Computed values

Calculations on a Mo-on-Y substitution ($\mathrm{Mo_{Y}}$) in C-type yttrium oxide (lattice site of multiplicity 8 and Wyckoff letter a, bonded to 6 O, bond lengths averaging 2.28 Å) with hybrid DFT (HSE06) (remark: less sure for a partly filled d or f shell; the host's gap may be too narrow) yield an E(3+/2+) - E$_{VBM}$ of 1.83 eV, an E$_{CBM}$ - E(3+/2+) of 3.82 eV, an E(2+/1+) - E$_{VBM}$ of 2.60 eV, an E$_{CBM}$ - E(2+/1+) of 3.06 eV, an E(1+/0) - E$_{VBM}$ of 3.23 eV and an E$_{CBM}$ - E(1+/0) of 2.43 eV. Calculations on the Li–F complex ($\mathrm{Li_{Ga}}$–$\mathrm{F_{O}}$) in beta-gallium oxide (space group C2/m) (lowest-energy structure taken separately for each charge) with hybrid DFT (HSE06) (remark: not checked against measurements) yield an E(1+/0) - E$_{VBM}$ of 1.07 eV, a pressure derivative of the (+1/0) level position above the valence-band maximum of -10 meV/GPa and a pressure derivative of the (+1/0) level depth below the conduction-band minimum of 56 meV/GPa. With hybrid DFT (HSE06), we obtain for an Ir-on-Al substitution ($\mathrm{Ir_{Al}}$) in wurtzite aluminum nitride (remark: spin-orbit coupling matters here, and is left out; less sure for a partly filled d or f shell; the host's gap may be too narrow) an E(2+/1+) - E$_{VBM}$ of 1.56 eV, an E$_{CBM}$ - E(2+/1+) of 4.04 eV, an E(1+/0) - E$_{VBM}$ of 2.28 eV, an E$_{CBM}$ - E(1+/0) of 3.32 eV, an E(0/1−) - E$_{VBM}$ of 3.19 eV and an E$_{CBM}$ - E(0/1−) of 2.41 eV. With hybrid DFT (HSE06), we obtain for an Au interstitial defect ($\mathrm{Au_{i}}$) in c-silicon (total spin moment of 1 μB in the 0 charge state and 0 μB in the -1 charge state, with a metastable structure in the -1 charge state) (remark: one charge is never the lowest (negative U)) an E(0/1−) - E$_{VBM}$ of 1.14 eV and an E$_{CBM}$ - E(0/1−) of 0.00 eV. With DFT (r2SCAN), we obtain for the vacancy–Cl complex ($\mathrm{v_{C}}$–$\mathrm{Cl_{C}}$) in 4H-silicon carbide (at two h-type C lattice sites, spin moment 0 μB in the +1 charge state and 1 μB in the 0 charge state) (remark: this method missed its lab check) an E(1+/0) - E$_{VBM}$ of 2.07 eV and an E$_{CBM}$ - E(1+/0) of 0.54 eV. Calculations on C on S's site beside a vacancy of S in the same plane in free-standing monolayer 2H-MoS2 with hybrid DFT (HSE06) (remark: such values missed their lab check) yield an E(1+/0) - E$_{VBM}$ of -0.05 eV, an E$_{CBM}$ - E(1+/0) of 2.27 eV, an ε(+1/0) − E$_{vac}$ of -6.43 eV, an E(0/1−) - E$_{VBM}$ of 1.33 eV, an E$_{CBM}$ - E(0/1−) of 0.89 eV and an ε(0/-1) − E$_{vac}$ of -5.04 eV. With DD-RSH-CAM + a hydrogenic model with r2SCAN's band mass, we obtain for As on Te's site in rhombohedral Sb2Te3 (space group R-3m) (on the 6c site with 3 Sb neighbours at a mean 3.00 Å) (remark: an unsure finite-size correction; spin-orbit coupling matters here, and is left out; this method missed its lab check) an E(0/1−) - E$_{VBM}$ of 0.00 eV and an E$_{CBM}$ - E(0/1−) of 0.28 eV. Calculations on Zr adsorbed on free-standing monolayer 1T-ZrS$_2$ with hybrid DFT (HSE06) (remark: such values missed their lab check) yield an E(2+/1+) - E$_{VBM}$ of 1.03 eV, an E$_{CBM}$ - E(2+/1+) of 1.03 eV, an ε(+2/+1) − E$_{vac}$ of -6.08 eV, an E(1+/0) - E$_{VBM}$ of 1.42 eV, an E$_{CBM}$ - E(1+/0) of 0.63 eV and an ε(+1/0) − E$_{vac}$ of -5.69 eV. With DD-r2SCAN, we obtain for O on P's site in zinc-blende GaP (space group F-43m) (net spin 0 μB at charge +1 and 1 μB at charge 0) (remark: this level is far from its measurements) an E(1+/0) - E$_{VBM}$ of 1.35 eV and an E$_{CBM}$ - E(1+/0) of 1.00 eV. As measured, GaP (F-43m) has a defect level above the valence band of 1.4515 eV (for O, donor, photoneutralization threshold) and a defect level below the conduction band of 898 meV (for O, donor, P site). Calculations on an Ag-on-Hf substitution ($\mathrm{Ag_{Hf}}$) in baddeleyite-type hafnium oxide (spin-polarized, total moment 0 μB at charge state -1 and 1 μB at charge state -2) with DD-r2SCAN yield an E(1−/2−) - E$_{VBM}$ of 2.40 eV and an E$_{CBM}$ - E(1−/2−) of 4.18 eV. Calculations on interstitial Mo in h-BN (space group P63/mmc) with r2SCAN+rVV10 with HSE06 band edges (remark: a lower state may be missing; less sure for a partly filled d or f shell; the host's gap may be too narrow) yield an E(1+/0) - E$_{VBM}$ of 2.71 eV and an E$_{CBM}$ - E(1+/0) of 2.80 eV. With hybrid DFT (HSE06), we obtain for interstitial Co in ZrO2 (space group Pca21) (remark: a lower state may be missing; less sure for a partly filled d or f shell; the host's gap may be too narrow; this method missed its lab check) an E(3+/2+) - E$_{VBM}$ of 1.71 eV, an E$_{CBM}$ - E(3+/2+) of 3.81 eV, an E(2+/1+) - E$_{VBM}$ of 2.88 eV, an E$_{CBM}$ - E(2+/1+) of 2.65 eV, an E(1+/0) - E$_{VBM}$ of 4.24 eV and an E$_{CBM}$ - E(1+/0) of 1.29 eV. With r2SCAN+rVV10, we obtain for N on S's site in free-standing monolayer WS2 (2H) under 2% biaxial compression (remark: such values missed their lab check) an E(1+/0) - E$_{VBM}$ of -0.36 eV, an E$_{CBM}$ - E(1+/0) of 2.47 eV, an ε(+1/0) − E$_{vac}$ of -6.23 eV, an E(0/1−) - E$_{VBM}$ of 0.78 eV, an E$_{CBM}$ - E(0/1−) of 1.33 eV and an ε(0/-1) − E$_{vac}$ of -5.09 eV. Calculations on a Pt-on-Hf substitution ($\mathrm{Pt_{Hf}}$) in HZO (space group Pc) (spin-polarized, total moment 1 μB at charge state +1 and 0 μB at charge state 0) with DFT (r2SCAN) (remark: this method missed its lab check) yield an E(1+/0) - E$_{VBM}$ of 0.48 eV and an E$_{CBM}$ - E(1+/0) of 3.99 eV. Calculations on Cu-for-Se substitution in a freestanding 2H-phase WSe$_2$ monolayer with dielectric-dependent range-separated hybrid r2SCAN (remark: such values missed their lab check) yield an E(1+/0) - E$_{VBM}$ of 0.85 eV, an E$_{CBM}$ - E(1+/0) of 1.72 eV, an ε(+1/0) − E$_{vac}$ of -4.91 eV, an E(0/1−) - E$_{VBM}$ of 1.83 eV, an E$_{CBM}$ - E(0/1−) of 0.74 eV and an ε(0/-1) − E$_{vac}$ of -3.93 eV. With dielectric-dependent range-separated hybrid r2SCAN, we obtain for OH on Se's site in free-standing monolayer 1T-SnSe2 (remark: a shallow level, mostly set by the cell's size; depends on the cell's size; such values missed their lab check) an E(1+/0) - E$_{VBM}$ of 1.61 eV, an E$_{CBM}$ - E(1+/0) of 0.75 eV and an ε(+1/0) − E$_{vac}$ of -5.44 eV. With r2SCAN+rVV10 with spin–orbit coupling, we obtain for Y-for-Mo substitution in a freestanding 2H-phase MoSe$_2$ monolayer (remark: its spin or shape changed in this method; such values missed their lab check) an E(0/1−) - E$_{VBM}$ of 0.64 eV, an E$_{CBM}$ - E(0/1−) of 0.82 eV, an ε(0/-1) − E$_{vac}$ of -4.84 eV, an E(1−/2−) - E$_{VBM}$ of 1.48 eV, an E$_{CBM}$ - E(1−/2−) of -0.02 eV and an ε(-1/-2) − E$_{vac}$ of -4.00 eV. With rev-vdW-DF2, we obtain for Ga_Ge in free-standing puckered monolayer GeSe (remark: its spin or shape changed in this method; such values missed their lab check) an E(1+/0) - E$_{VBM}$ of 0.03 eV, an E$_{CBM}$ - E(1+/0) of 1.16 eV and an ε(+1/0) − E$_{vac}$ of -4.68 eV. Calculations on one In interstitial in hydrogenated amorphous silicon carbide, a-SiC:H, at 42% H (mean of per-cell minimum-energy sites) with HSE06 on r2SCAN geometries (remark: not checked against measurements; the glass is a bond-switching model) yield an E(1+/0) - E$_{VBM}$ of 1.99 eV. Calculations on a H-on-S substitution ($\mathrm{H_{S}}$) in cubic cadmium sulfide (space group F$\bar{4}$3m) with HSE06 + a hydrogenic model with r2SCAN's band mass (remark: this method missed its lab check) yield an E(1+/0) - E$_{VBM}$ of 2.08 eV and an E$_{CBM}$ - E(1+/0) of 0.03 eV. With DD-r2SCAN, we obtain for an Ir-on-Si substitution ($\mathrm{Ir_{Si}}$) in β-silicon nitride (spin-polarized, total moment 0 μB at charge state +1 and 1 μB at charge state 0) an E(1+/0) - E$_{VBM}$ of 2.05 eV and an E$_{CBM}$ - E(1+/0) of 4.90 eV. With DD-RSH-CAM, we obtain for a Hf-on-B substitution ($\mathrm{Hf_{B}}$) in Al7 B1 N8 (space group Cm) (ordered alloy) (remark: spin-orbit coupling matters here, and is left out; less sure for a partly filled d or f shell; a lower state may be missing; a charge may not be stable; this method missed its lab check) an E(1+/0) - E$_{VBM}$ of 5.12 eV and an E$_{CBM}$ - E(1+/0) of 0.80 eV. With DD-r2SCAN, we obtain for Pt on Si's site in α-quartz SiO2 (space group P3221) (net spin 1 μB at charge +1 and 2 μB at charge 0) (remark: the spin is unsure) an E(1+/0) - E$_{VBM}$ of 2.61 eV and an E$_{CBM}$ - E(1+/0) of 7.97 eV. Calculations on a B-on-Sc substitution ($\mathrm{B_{Sc}}$) in bixbyite scandium oxide (Wyckoff position 24d, coordinated by 6 O at an average distance of 2.12 Å) with G0W0@r2SCAN + r2SCAN relaxation energies (remark: the carriers may be the host's own; a charge may not be stable; the host's gap may be too narrow; the carriers probably lie mostly on the host's atoms; not converged with the cell's size; not checked against measurements) yield an E(4+/3+) - E$_{VBM}$ of 0.99 eV. With r2SCAN with HSE06 band edges, we obtain for a Ru interstitial defect ($\mathrm{Ru_{i}}$) in Al7 N8 Sc1 (space group Cm) (ordered alloy) (remark: a lower state may be missing; not converged with the cell's size; less sure for a partly filled d or f shell; a charge may not be stable; the host's gap may be too narrow) an E(0/1−) - E$_{VBM}$ of 3.64 eV and an E$_{CBM}$ - E(0/1−) of 1.71 eV. Calculations on Si on Ti's site in cubic SrTiO3 (space group Pm-3m) with hybrid DFT (HSE06) (remark: the carriers may be the host's own; a charge may not be stable; the host's gap is unsure) yield an E(2+/0) - E$_{VBM}$ of 0.74 eV and an E$_{CBM}$ - E(2+/0) of 2.59 eV. With hybrid DFT (HSE06), we obtain for substitutional Co on the Hf site in freestanding 1T-HfS$_2$ monolayer (remark: such values missed their lab check) an E(1−/2−) - E$_{VBM}$ of 1.25 eV, an E$_{CBM}$ - E(1−/2−) of 0.94 eV and an ε(-1/-2) − E$_{vac}$ of -5.81 eV. Calculations on interstitial Cu in a-SiCN:H with 39 at.% H (mean of per-cell minimum-energy sites) with DFT (r2SCAN) (remark: not checked against measurements; the glass is a bond-switching model) yield an E(1+/1−) - E$_{VBM}$ of 1.86 eV. Calculations on Li on Zn's site next to N on O's site in InGaZnO4 (space group P2/m) (with its cations ordered, in its lowest form at each charge) with DD-r2SCAN (remark: the pair may not be bound; not checked against measurements) yield an E(1−/2−) - E$_{VBM}$ of 3.62 eV, a pressure derivative of the (-1/-2) level position above the valence-band maximum of -8 meV/GPa and a pressure derivative of the (-1/-2) level depth below the conduction-band minimum of 31 meV/GPa. Calculations on a vacancy of S in free-standing monolayer WSSe (Janus 2H) with rev-vdW-DF2 (remark: such values missed their lab check) yield an E(0/1−) - E$_{VBM}$ of 1.71 eV, an E$_{CBM}$ - E(0/1−) of 0.04 eV and an ε(0/-1) − E$_{vac}$ of -3.93 eV. Calculations on a missing Al atom ($\mathrm{v_{Al}}$) in B3 aluminum arsenide (lowest-energy structure taken separately for each charge) with DFT (r2SCAN) (remark: the same atoms are lower as another defect; the spin is unsure; one charge would lose its carrier to a band; not checked against measurements) yield an E(1+/0) - E$_{VBM}$ of -0.10 eV, a pressure derivative of the (+1/0) level position above the valence-band maximum of -40 meV/GPa and a pressure derivative of the (+1/0) level depth below the conduction-band minimum of 20 meV/GPa. Calculations on a Cl interstitial defect ($\mathrm{Cl_{i}}$) in calcium fluoride (space group Fm$\bar{3}$m) with r2SCAN with HSE06 band edges (remark: a lower state may be missing; the host's gap may be too narrow) yield an E(1+/1−) - E$_{VBM}$ of 2.84 eV and an E$_{CBM}$ - E(1+/1−) of 6.60 eV.